Simulation summary

A surface Ge atom (bonded to 3 Ge, and to N of the adsorbate; 0.5 Å below the adsorbate-free surface's top heavy atom) beside intact adsorbed NMe3 on bare Ge(100), with buckled dimers (p(2×2)) (coverage 0.78 per nm²) was studied in HSE06 ΔSCF on r2SCAN+rVV10 geometries (remark: a 3p hole stands in for the 3d one), where its Ge 3d5/2 binding energy (referenced to the vacuum level of the adsorbate-free surface, calibrated to one measured line) equals 34.25 eV and its Ge 3d5/2 CLS relative to the substrate component equals 0.43 eV.